Q: What does DFT-r2SCAN give for Ca2Y2Al4O11 [Cm, #8]?
A: The formation energy is -3.42 eV/atom.

Task: estimate the DFT-r2SCAN result for YWN2 [P-1, #2].
Answer: formation energy -1.07 eV/atom

Task: estimate the r2SCANh result for K3SmSb2O6 [P-3m1, #164].
Answer: formation energy -2.15 eV/atom

Q: What does DFT-r2SCAN give for CaTeO3 [P2_1, #4]?
A: The formation energy is -2.12 eV/atom.
Experiment gives CaTeO3 (phase not stated) a formation enthalpy of -1123 kJ/mol.